the gas-phase ligand exchange Ir(C2H4)2Cp + AlCl3 → Ir(C2H4)2Cl + AlCpCl2 by PW6B95-D3(BJ)//ωB97X-D3(BJ) (remark: not checked against measurements; a lower saddle may exist) => H(TS) − ΣH(isolated starting reactants) at 298 K for step 1 of 2 on the singlet path 7.0 kJ mol⁻¹
gas-phase oxidative-addition pathway from Ru(CO)4 + HCl to RuHCl(CO)4 by CCSD(T)//ωB97X-D3(BJ) (remark: the same calculation in ωB97M-V missed its lab check on activation energies; part of the path wasn't followed, so the barrier may be higher; its basis overbinds saddles with such heavy atoms, so the barrier is probably too low) => enthalpy of the singlet transition state relative to the separated reactants at 298 K -14.6 kJ mol⁻¹
gas-phase addition reaction of WOCl4 with BCl3 giving W(BCl2O)Cl5 by ωB97M-V//ωB97X-D3(BJ) (remark: not checked against measurements) => H(TS) − ΣH(isolated starting reactants) at 298 K for step 1 of 2 on the singlet path 48.8 kJ mol⁻¹
gas-phase reaction RuCp2 + Si(NH2)4 → Ru(NH2)Cp + Si(NH2)3(cyclo[CHCHCHCHCH]), second reactant: a molecular model of an amino group; surface modeled: silicon nitride by PW6B95-D3(BJ)//ωB97X-D3(BJ) (remark: not checked against measurements; another of the model's groups binds in the highest saddle, which may lie too low) => H(TS) − ΣH(isolated starting reactants) at 298 K for step 2 of 2 on the singlet path 285.2 kJ mol⁻¹
gas-phase reaction SiCl3(CH2CH2CH3) + Si(NH2)4 → Si(NH2)3(NHSiCl2(CH2CH2CH3)) + HCl, second reactant: a molecular model of an amino group; surface modeled: silicon nitride by PW6B95-D3(BJ)//ωB97X-D3(BJ) (remark: not checked against measurements) => H(TS) − ΣH(isolated starting reactants) at 298 K for step 2 of 2 on the singlet path -4.8 kJ mol⁻¹
gas-phase oxidative addition RhCp + CH4 → RhH(CH3)Cp by CCSD(T)//ωB97X-D3(BJ) (remark: the same calculation in ωB97M-V missed its lab check on activation energies; DFT didn't confirm the whole path; part of the path wasn't followed, so the barrier may be higher; its basis overbinds saddles with such heavy atoms, so the barrier is probably too low) => enthalpy of the activated complex at 298 K relative to the separated-reactant asymptote (triplet route, elementary step 2 of 2) 8.6 kJ mol⁻¹
the gas-phase ligand exchange GaF3 + AlH3 → GaHF2 + AlH2F by PBE0-D3(BJ)//ωB97X-D3(BJ) (remark: not checked against measurements) => H(TS) − ΣH(isolated starting reactants) at 298 K for step 2 of 2 on the singlet path -178.5 kJ mol⁻¹
vapor-phase ligand metathesis of WF6 with AlH3 giving WHF5 and AlH2F by PW6B95-D3(BJ)//ωB97X-D3(BJ) (remark: not checked against measurements) => H(TS) − ΣH(isolated starting reactants) at 298 K for step 2 of 2 on the singlet path -63.6 kJ mol⁻¹
gas-phase ligand exchange Rh(hfac)(CO)2 + Al(CH3)3 → Rh(CH3)(CO)2 + Al(hfac)(CH3)2, hfac: hexafluoroacetylacetonate by ωB97M-V//ωB97X-D3(BJ) (remark: not checked against measurements; one step's saddle wasn't found in DFT) => H(TS) − ΣH(isolated starting reactants) at 298 K for step 1 of 2 on the singlet path -18.7 kJ mol⁻¹
vapor-phase ligand metathesis of BBr3 with AlH3 giving BHBr2 and AlH2Br by ωB97M-V//ωB97X-D3(BJ) (remark: not checked against measurements) => H(TS) − ΣH(isolated starting reactants) at 298 K for step 2 of 2 on the singlet path -111.1 kJ mol⁻¹
vapor-phase ligand metathesis of RhCl(CO)2 with SiH(CH3)3 giving RhH(CO)2 and SiCl(CH3)3 by PBE0-D3(BJ)//ωB97X-D3(BJ) (remark: not checked against measurements) => H(TS) − ΣH(isolated starting reactants) at 298 K for step 2 of 2 on the singlet path -54.7 kJ mol⁻¹
vapor-phase ligand metathesis of TiBr4 with Al(C2H5)3 giving Ti(C2H5)Br3 and Al(C2H5)2Br by PW6B95-D3(BJ)//ωB97X-D3(BJ) (remark: not checked against measurements) => H(TS) − ΣH(isolated starting reactants) at 298 K for step 2 of 2 on the singlet path -31.0 kJ mol⁻¹
gas-phase addition reaction of MoO2Cl2 with NH3 giving Mo(NH2O)(OH)Cl2 by ωB97M-V//ωB97X-D3(BJ) (remark: not checked against measurements; spin-contaminated; part of the path wasn't followed, so the barrier may be higher) => H(TS) − ΣH(isolated starting reactants) at 298 K for step 2 of 2 on the singlet path 295.1 kJ mol⁻¹
gas-phase addition reaction of MoO2Br2 with NH3 giving Mo(NH2O)(OH)Br2 by PBE0-D3(BJ)//ωB97X-D3(BJ) (remark: not checked against measurements; part of the path wasn't followed, so the barrier may be higher) => enthalpy of the activated complex at 298 K relative to the separated-reactant asymptote (triplet route, elementary step 2 of 2) 266.8 kJ mol⁻¹
gas-phase oxidative-addition pathway from RhCl(CO)2 + H2 to RhH2Cl(CO)2 by PW6B95-D3(BJ)//ωB97X-D3(BJ) (remark: the same calculation in ωB97M-V missed its lab check on activation energies) => H(TS) − ΣH(isolated starting reactants) at 298 K for step 2 of 2 on the singlet path -22.5 kJ mol⁻¹
vapor-phase ligand metathesis of Rh(CH2CHCH2)(CO)2 with BH3 giving RhH(CO)2 and BH2CH2CHCH2 by PW6B95-D3(BJ)//ωB97X-D3(BJ) (remark: not checked against measurements) => H(TS) − ΣH(isolated starting reactants) at 298 K for step 2 of 2 on the singlet path -23.8 kJ mol⁻¹
gas-phase reaction RuCp2 + SiH(OSiH3)3 → RuHCp + Si(OSiH3)3(cyclo[CHCHCHCHCH]), second reactant: a molecular model of a hydride; surface modeled: silica by PW6B95-D3(BJ)//ωB97X-D3(BJ) (remark: not checked against measurements) => H(TS) − ΣH(isolated starting reactants) at 298 K for step 1 of 2 on the singlet path 126.0 kJ mol⁻¹
gas-phase ligand exchange Ir(hfac)(CO)2 + AlH3 → IrH(CO)2 + AlH2(hfac), hfac: hexafluoroacetylacetonate by PBE0-D3(BJ)//ωB97X-D3(BJ) (remark: not checked against measurements) => H(TS) − ΣH(isolated starting reactants) at 298 K for step 2 of 2 on the singlet path -115.3 kJ mol⁻¹
vapor-phase ligand metathesis of CrO2Cl2 with BH3 giving CrH(O)2Cl and BH2Cl by CCSD(T)//ωB97X-D3(BJ) (remark: not checked against measurements; its basis overbinds saddles with such heavy atoms, so the barrier is probably too low) => H(TS) − ΣH(isolated starting reactants) at 298 K for step 2 of 2 on the singlet path -40.1 kJ mol⁻¹
vapor-phase ligand metathesis of SiBr4 with AlH3 giving SiHBr3 and AlH2Br by PBE0-D3(BJ)//ωB97X-D3(BJ) (remark: not checked against measurements) => H(TS) − ΣH(isolated starting reactants) at 298 K for step 1 of 2 on the singlet path -9.4 kJ mol⁻¹
vapor-phase ligand metathesis of HfF4 with SiH2Cl2 giving HfHF3 and SiHCl2F by PW6B95-D3(BJ)//ωB97X-D3(BJ) (remark: not checked against measurements) => H(TS) − ΣH(isolated starting reactants) at 298 K for step 1 of 2 on the singlet path 57.6 kJ mol⁻¹
gas-phase insertion pathway from RhCl3 + SiH2 to Rh(SiH2Cl)Cl2 by PBE0-D3(BJ)//ωB97X-D3(BJ) (remark: the same calculation in ωB97M-V missed its lab check on activation energies; a ground state's spin is unsure) => H(TS) − ΣH(isolated starting reactants) at 298 K for step 2 of 2 on the singlet path -414.6 kJ mol⁻¹
vapor-phase ligand metathesis of MoO2Br2 with BCl3 giving MoO2BrCl and BBrCl2 by CCSD(T)//ωB97X-D3(BJ) (remark: not checked against measurements; its basis overbinds saddles with such heavy atoms, so the barrier is probably too low) => H(TS) − ΣH(isolated starting reactants) at 298 K for step 2 of 2 on the singlet path 43.8 kJ mol⁻¹
gas-phase protolysis Mo(CH2CHCH2)Cp(CO)2 + HI → MoCpI(CO)2 + CH3CHCH2 by PW6B95-D3(BJ)//ωB97X-D3(BJ) (remark: the same calculation in ωB97M-V missed its lab check on activation energies; DFT didn't confirm the whole path; part of the path wasn't followed, so the barrier may be higher) => enthalpy of the singlet transition state relative to the separated reactants at 298 K 50.3 kJ mol⁻¹
protolytic elimination of CH3CHCH2 from Rh(CH2CHCH2)(CO)2 + HI to form RhI(CO)2 in the gas phase by r2SCAN-D4//ωB97X-D3(BJ) (remark: the same calculation in ωB97M-V missed its lab check on activation energies) => H(TS) − ΣH(isolated starting reactants) at 298 K for step 2 of 2 on the singlet path 14.2 kJ mol⁻¹
gas-phase oxidative-addition pathway from PtCl2(CO) + H2 to PtH2Cl2(CO) by ωB97M-V//ωB97X-D3(BJ) (remark: this method missed its lab check on activation energies) => H(TS) − ΣH(isolated starting reactants) at 298 K for step 2 of 2 on the singlet path -14.3 kJ mol⁻¹
gas-phase oxidative-addition pathway from Co(CO)3 + H2 to CoH2(CO)3 by PW6B95-D3(BJ)//ωB97X-D3(BJ) (remark: the same calculation in ωB97M-V missed its lab check on activation energies; a lower saddle may exist) => transition-state enthalpy at 298 K (relative to the separated reactants, doublet path, step 2 of 2) 44.0 kJ/mol
the gas-phase silylation WO2Cl2 + Si2H6 → WO2(SiH3)Cl + SiH3Cl by ωB97M-V//ωB97X-D3(BJ) (remark: not checked against measurements; DFT didn't confirm the whole path; part of the path wasn't followed, so the barrier may be higher) => enthalpy of the singlet transition state relative to the separated reactants at 298 K 128.5 kJ mol⁻¹
gas-phase oxidative addition WCp2 + SiH4 → WH(SiH3)Cp2 by PBE0-D3(BJ)//ωB97X-D3(BJ) (remark: the same calculation in ωB97M-V missed its lab check on activation energies; part of the path wasn't followed, so the barrier may be higher; strong spin-orbit coupling is left out) => transition-state enthalpy at 298 K (relative to the separated reactants, triplet path) 29.9 kJ/mol
the gas-phase ligand exchange Rh(CH2CHCH2)3 + SiH3N(CH3)2 → Rh(CH2CHCH2)2(N(CH3)2) + SiH3CH2CHCH2 by ωB97M-V//ωB97X-D3(BJ) (remark: not checked against measurements) => H(TS) − ΣH(isolated starting reactants) at 298 K for step 1 of 2 on the singlet path 119.1 kJ mol⁻¹
gas-phase protolytic ligand exchange between PtCl2(CO)2 and CH3CH(CH3)OH forming Pt(CH3CH(CH3)O)Cl(CO)2 and HCl by ωB97M-V//ωB97X-D3(BJ) (remark: this method missed its lab check on activation energies) => H(TS) − ΣH(isolated starting reactants) at 298 K for step 1 of 2 on the singlet path 79.2 kJ mol⁻¹
gas-phase silylation Rh(C2H4)2Cp + SiH4 → Rh(C2H4)2(SiH3) + CpH by PW6B95-D3(BJ)//ωB97X-D3(BJ) (remark: not checked against measurements; a lower saddle may exist) => H(TS) − ΣH(isolated starting reactants) at 298 K for step 2 of 2 on the singlet path 117.7 kJ mol⁻¹